Calculated properties

Ag2ZnSiO4 (Pc, #7) was studied in r2SCAN (remark: without LO-TO splitting), where its highest optical phonon frequency at Γ equals 930 cm-1.
Within r2SCAN, Sr2TmNbO6 (Imm2) (remark: has imaginary modes; without LO-TO splitting) is found to have a highest optical phonon frequency at Γ of 858 cm-1.
Within r2SCAN, ZrCuSi (Pnma, #62) (remark: without LO-TO splitting) is found to have a highest optical phonon frequency at Γ of 378 cm-1.
Within r2SCAN, AgCrHfS4 (Cm) (remark: without LO-TO splitting) is found to have a highest optical phonon frequency at Γ of 357 cm-1.
BaPtP2O7 (Pnma, #62) was studied in r2SCAN (remark: has imaginary modes; without LO-TO splitting), where its highest optical phonon frequency at Γ equals 1247 cm-1.
Within r2SCAN+rVV10, Sn3Sb2Se6 (P-3, #147) (remark: has imaginary modes; without LO-TO splitting) is found to have a highest optical phonon frequency at Γ of 211 cm-1.
Within r2SCAN, SrTaO2N (Ima2, #46) (remark: has imaginary modes; without LO-TO splitting) is found to have a highest optical phonon frequency at Γ of 984 cm-1.
Within r2SCAN+U, LiMn4O8 (P212121) (remark: without LO-TO splitting) is found to have a highest optical phonon frequency at Γ of 667 cm-1.
AgIn2SbTe2 (Cmc21) was studied in r2SCAN+rVV10 (remark: without LO-TO splitting), where its highest optical phonon frequency at Γ equals 189 cm-1.
Within r2SCAN, PrCd3P3 (P63/mmc, #194) (remark: without LO-TO splitting) is found to have a highest optical phonon frequency at Γ of 311 cm-1.
Ca3Zn3Te2O12 (Ia-3d) was studied in r2SCAN (remark: without LO-TO splitting), where its highest optical phonon frequency at Γ equals 757 cm-1.
GdGaGe2O7 (P21/c, #14) was studied in r2SCAN (remark: without LO-TO splitting), where its highest optical phonon frequency at Γ equals 902 cm-1.
Within r2SCAN+rVV10, Ca2CdAs2 (Cmc21) (remark: without LO-TO splitting) is found to have a highest optical phonon frequency at Γ of 249 cm-1.
Cs2V2O6·H2O (Pbcm, #57) was studied in r2SCAN (remark: without LO-TO splitting), where its highest optical phonon frequency at Γ equals 3529 cm-1.
Within r2SCAN+rVV10, BaSn2Te3 (P-3m1) (remark: without LO-TO splitting) is found to have a highest optical phonon frequency at Γ of 134 cm-1.
Within r2SCAN, ZnHfO3 (R-3c) (remark: has imaginary modes; without LO-TO splitting) is found to have a highest optical phonon frequency at Γ of 752 cm-1.
Within r2SCAN, LiIO4 (P21/c, #14) (remark: without LO-TO splitting) is found to have a highest optical phonon frequency at Γ of 896 cm-1.
Within r2SCAN, BiAlO3 (R3m) (remark: without LO-TO splitting) is found to have a highest optical phonon frequency at Γ of 663 cm-1.
NiPO4 (Pnma) was studied in r2SCAN+U (remark: without LO-TO splitting), where its highest optical phonon frequency at Γ equals 1041 cm-1.
Within r2SCAN, YTeO4F (C2/m) (remark: without LO-TO splitting) is found to have a highest optical phonon frequency at Γ of 873 cm-1.
K3ReO2(CN)4 (P-1, #2) was studied in r2SCAN (remark: without LO-TO splitting), where its highest optical phonon frequency at Γ equals 2193 cm-1.
La3ScS6 (Pnnm) was studied in r2SCAN (remark: without LO-TO splitting), where its highest optical phonon frequency at Γ equals 384 cm-1.
C-type Pm2O3 was studied in r2SCAN (remark: without LO-TO splitting), where its highest optical phonon frequency at Γ equals 557 cm-1.
Within r2SCAN, La3SbO4Cl4 (Pmm2) (remark: without LO-TO splitting) is found to have a highest optical phonon frequency at Γ of 518 cm-1.
Within r2SCAN, pseudowollastonite-type BaGeO3 (C2/c, #15) (remark: without LO-TO splitting) is found to have a highest optical phonon frequency at Γ of 869 cm-1.
Within r2SCAN+rVV10, FrZnI3 (Cmc21) (remark: without LO-TO splitting) is found to have a highest optical phonon frequency at Γ of 197 cm-1.
CoMn3O8 (P63mc) was studied in r2SCAN+U (remark: without LO-TO splitting), where its highest optical phonon frequency at Γ equals 732 cm-1.
VPt8 (I4/mmm) was studied in r2SCAN (remark: without LO-TO splitting), where its highest optical phonon frequency at Γ equals 189 cm-1.
Within r2SCAN, ZnMn2S4 (Fd-3m, #227) (remark: without LO-TO splitting) is found to have a highest optical phonon frequency at Γ of 372 cm-1.
Within r2SCAN+rVV10, AgIn4AlTe8 (P-42m, #111) (remark: without LO-TO splitting) is found to have a highest optical phonon frequency at Γ of 312 cm-1.
Within r2SCAN, InIrO4 (P21/c) (remark: without LO-TO splitting) is found to have a highest optical phonon frequency at Γ of 715 cm-1.
Within r2SCAN+U, InAlVF6 (P312, #149) (remark: without LO-TO splitting) is found to have a highest optical phonon frequency at Γ of 568 cm-1.